First-principles data

## Ca2MnAs2 (Cmc21)
DFT (r2SCAN) results
bulk modulus: 51 GPa

## La2Pd4Sn3Bi (P-4m2)
DFT (r2SCAN) results
mean net atomic charge of La from Bader analysis: 1.61 e
mean net atomic charge of Pd from Bader analysis: -0.88 e
mean net atomic charge of Sn from Bader analysis: 0.10 e
mean net atomic charge of Bi from Bader analysis: -0.01 e

## cubic ScRu2Ga (#225)
DFT (r2SCAN) results
plasma frequency ωp: 5.48 eV
r.m.s. Fermi speed: 3.85 ×10⁵ m/s
ρ·λ: 6.70 ×10⁻¹⁶ Ω m²

## HfPd8 (I4/mmm)
DFT (r2SCAN) results
interband part of Im ε(ω) at a photon energy of 0.5 eV: 57
interband part of Im ε(ω) at a photon energy of 0.75 eV: 46
interband part of Im ε(ω) at a photon energy of 1 eV: 42
interband part of Im ε(ω) at a photon energy of 1.25 eV: 32
interband part of Im ε(ω) at a photon energy of 1.5 eV: 23
interband part of Im ε(ω) at a photon energy of 2 eV: 18

## triclinic Ag2Cu2Cl7 (#2)
r2SCAN+U+rVV10 results
Vzz at the Ag nucleus: -1.81 ×10²¹ V/m²
electric field gradient asymmetry η at the silver nucleus: 0.49
Vzz at the Cu nucleus: 15.5 ×10²¹ V/m²
electric field gradient asymmetry η at the copper nucleus: 0.75
size of the Cu NMR quadrupolar coupling CQ: 82.2 MHz
highest-frequency Cu NQR line: 44.8 MHz

## Zr5GeSb2 (I4/mcm)
DFT (r2SCAN) results
average Bader volume of Zr: 17.5 Å³
average Bader volume of Ge: 22.2 Å³
average Bader volume of Sb: 30.2 Å³

## trigonal KNiCoCl6 (#149)
r2SCAN+U+rVV10 results
K 3p orbital occupancy per atom: 6.0
occupied K 3p band center relative to the valence band maximum: -11.60 eV
Ni 3d orbital occupancy per atom: 8.3
occupied Ni 3d band center relative to the valence band maximum: -2.85 eV
Co 3d orbital occupancy per atom: 7.3
occupied Co 3d band center relative to the valence band maximum: -2.53 eV

## Ca(BF4)2 (C2/c)
DFT (r2SCAN) results
C11: 37.1 GPa
C12: 7.4 GPa
C13: 6.6 GPa
C22: 2.1 GPa
C23: -1.5 GPa
C33: 25.1 GPa

## rhombohedral MgCdI4 (#166)
r2SCAN+rVV10 shifted to the HSE06 gap results
refractive index perpendicular to the c axis at 589 nm: 2.23
refractive index along the c axis at 589 nm: 2.19

## cubic Mg3CdPo4 (#215)
r2SCAN+rVV10 results
first-neighbor distance r(Mg–Po): 2.87 angstrom
first-neighbor distance r(Cd–Po): 2.91 angstrom

## rhombohedral SrSnB2S6 (#148)
DFT (r2SCAN) results
C15: -8.0 GPa

## Mn3O2(BO3) (Pbam)
r2SCAN+U results
Vzz at the B nucleus: 2.63 ×10²¹ V/m²
electric field gradient asymmetry η at the boron nucleus: 0.05
size of the B NMR quadrupolar coupling CQ: 2.58 MHz
highest-frequency B NQR line: 1.29 MHz

## hexagonal Zr4InAlN2 (#187)
DFT (r2SCAN) results
ρ × λ (worst axis): 31.9 ×10⁻¹⁶ Ω m²

## monoclinic YAu2Sn2 (#11)
DFT (r2SCAN) results
enthalpy of formation: -0.52 eV atom⁻¹

## tetragonal CrNi6Au (#123)
DFT (r2SCAN) results
plasma frequency ωp: 3.62 eV
r.m.s. Fermi speed: 2.59 ×10⁵ m/s
ρ·λ: 11.0 ×10⁻¹⁶ Ω m²
ωp,min: 2.92 eV
ωp,max: 3.93 eV
product of bulk resistivity and mean free path (ρ0λ) along the optimal axis: 9.53 ×10⁻¹⁶ Ω m²

## tetragonal Sc4PdZn3 (#123)
DFT (r2SCAN) results
interband part of Im ε(ω) at a photon energy of 0.5 eV: 25
interband part of Im ε(ω) at a photon energy of 0.75 eV: 19
interband part of Im ε(ω) at a photon energy of 1 eV: 19
interband part of Im ε(ω) at a photon energy of 1.25 eV: 18
interband part of Im ε(ω) at a photon energy of 1.5 eV: 15
interband part of Im ε(ω) at a photon energy of 2 eV: 13